Calculated properties

wurtzite AlN [P63mc], aluminum vacancy next to a sulfur substitutional on nitrogen, charge -1, spin 1/2, about C1 symmetry, nucleus: N with 4 Al at 1.88 to 1.90 Å, 2.89 Å from the atom with the most spin, the higher in isotropic coupling's size of 2 such / HSE06 / p-orbital spin population in the atom's PAW sphere 0.028 electrons
Cu_Ir substitution at the metastable configuration of the coincidence-site-lattice interface between IrAl(110) and O-terminated α-quartz SiO2(0001), most stable site, solute coverage 1 atom per 1.27 nm², 10:6 coincidence cell, 0° rotation, SiO2 strained 1.4% and -0.6% / r2SCAN (remark: an idealized interface, with no sites tried inside the SiO2; the partner has distorted; the clean interface may be only metastable; the host has moments that may be an artifact) / smallest Cu-Ir spacing around the Cu solute 2.56 Å / smallest Cu-Al spacing around the Cu solute 2.77 Å / smallest Cu-O spacing around the Cu solute 3.54 Å / net Bader charge of the Cu solute 0.17 e / V_Voronoi of the Cu solute 17.7 Å^3
reaction Cu(P(CH3)3)(Cp)* → Cu(P(CH3)3)* + (Cp)* on Al-terminated θ-CuAl2(001) precovered with 16.4 H per nm², 1.83 nm² of surface per periodic cell / rev-vdW-DF2 (remark: this method missed its lab check on clean surfaces' barriers; the surface itself rearranges; the layer rearranges into a higher form than its reference, and a lower one may exist; the saddle has no imaginary mode on a rigid slab; may include a further rebuilding of the surface) / reaction barrier measured from the adsorbed reactant 0.29 eV
(101)-oriented alpha-cristobalite SiO2 with 4.9 Q3 Si-OH surface sites per nm², band of the bend of OH bonded to Si (mixed with the Si-O stretch of OH bonded to Si; motion of the slab's own bonds; the 2nd highest in wavenumber of 3 such; one mode per cell) at the reacting site before the step Ge-O-H* + Hf(NMe2)4 → Ge-O-Hf(NMe2)3* + HNMe2 (earlier: GeCl4 binds at O-H and loses Cl as HCl, then H2O replaces the grafted group's Cl with OH, releasing HCl (three times)), cell covering 1.6 square nanometres / PBEsol (remark: not checked against measurements) / integrated IR absorption intensity per cell, polarised along the surface normal 0.6 km/mol